{"compound": "rock-salt SnSe", "system": "(111) plane strained biaxially by +2.25%", "method": "DFT (PBEsol)", "elastic strain energy [meV atom⁻¹]": 6.162, "average in-plane stress (tensile positive) [GPa]": 1.664}
{"compound": "rhombohedral MgCdSSe", "space_group": "R3m", "system": "-1.5% [0001] uniaxial strain", "method": "r2SCAN meta-GGA", "elastic strain energy [meV atom⁻¹]": 1.214, "axial stress under uniaxial loading (tensile positive) [GPa]": -0.999}
{"compound": "rhombohedral Tl3AsS3", "space_group": "R3m", "system": "(0001) plane strained biaxially by -0.8%", "method": "DFT-LDA", "elastic strain energy [meV atom⁻¹]": 0.494, "average in-plane stress (tensile positive) [GPa]": -0.393}
{"compound": "tetragonal CdSc2Zr intermetallic", "space_group": "P4/mmm", "system": "(001) plane strained biaxially by +1.5%", "method": "DFT (PBEsol)", "remark": "doubtful", "elastic strain energy [meV atom⁻¹]": 1.910}